{"formula": "RuB2", "sg": "Pmmn", "case": "(110) surface, 9.7 Å film", "xc": "DFT-HSE06", "WF [eV]": 5.34}
{"formula": "NbWS3Se", "case": "two-dimensional crystal", "xc": "DFT-PBEsol", "remark": "doubtful", "WF [eV]": 5.86}
{"formula": "RuCo2Al", "case": "film, in (110) orientation,, thickness ~8 Å, Ti replacing the outermost Al atoms", "xc": "DFT-r2SCAN", "remark": "doubtful", "WF [eV]": 4.58}
{"formula": "Nb5Ir4Pd (1 1 0) surface", "sg": "P4/mmm", "case": "film thickness 4.0 Å", "xc": "DFT-HSE06", "WF [eV]": 4.17}
{"formula": "GdScSb (0 0 1) surface", "sg": "P4/nmm", "case": "film thickness 8.2 Å", "xc": "DFT-PBEsol", "WF [eV]": 2.50}
{"formula": "Pt2NiCu3 (0 0 1) surface", "sg": "I41/amd", "case": "film thickness 5.5 Å", "xc": "DFT-HSE06", "remark": "doubtful: the cells may be in different spin or electronic states, so their differences needn't come from the stated change", "WF [eV]": 4.80}
{"formula": "RuCoNi (1 0 0) surface", "sg": "I4mm", "case": "film thickness 10.2 Å", "xc": "DFT-PBEsol", "WF [eV]": 4.67}
{"formula": "YbNi2B2C (1 0 0) surface", "sg": "I4/mmm", "case": "film thickness 6.9 Å", "xc": "DFT-PBEsol", "WF [eV]": 4.13}
{"formula": "VB2", "case": "film, in (10-11) orientation,, thickness ~8 Å, Ti replacing the outermost V atoms", "xc": "DFT-HSE06", "WF [eV]": 4.35}
{"formula": "Fe2Pd8Au (1 1 0) surface", "sg": "C2/m", "case": "film thickness 11.2 Å", "xc": "HSE12", "WF [eV]": 4.51}
{"formula": "BaIrIn2", "sg": "Cmcm", "case": "(001) surface, 4.0 Å film", "xc": "DFT-PBEsol", "WF [eV]": 3.43}
{"formula": "PdNiIn2 (1 1 0) surface", "sg": "Fm-3m", "case": "film thickness 4.5 Å", "xc": "DFT-HSE06", "WF [eV]": 4.47}